Task: estimate the SevenNet-0+D3(BJ) (machine-learned potential) result for ilmenite-type LiTaO3 (R-3) (remark: without LO-TO splitting).
Answer: top zone-centre optical mode 762 cm-1

Q: What does PBE+D4 give for InGa3Se2S2 (P3m1) (at 1 GPa)?
A: The me* is 0.13 m_e.

Task: estimate the optB88-vdW result for the molybdenum rhenium sulfide MoReS4 (P-3m1).
Answer: near-Fermi-level density of states (DOS, window half-width ≈ 0.4 eV) 0.460 states/eV per atom

Q: What does DFT-PBE give for the Ti-Nb-Co-Al compound Ti2NbCo2Al3 (Pmm2) (-1.2% uniaxial strain along [100])?
A: The near-Fermi-level density of states (DOS, window half-width ≈ 0.2 eV) is 0.882 states/eV per atom, the spin polarization P close to the Fermi level is 13.24 %, the maximum spin magnetic moment on a single atom is 0.674 μ_B, the strain-induced change in total energy is 0.871 meV per atom and the axial stress under uniaxial loading (tensile positive) is -1.324 GPa.